DFT results

PBEsol predicts that monoclinic CdHgS2 [Cm, no. 8] has a volumetric mass density of 6.221 g/cm³, an average nearest-neighbor distance of 2.532 Å, a unit-cell edge length a of 15.29 Å, a unit-cell edge length b of 4.151 Å, a lattice parameter c of 7.170 Å and a conventional unit cell angle β of 117.8 degrees.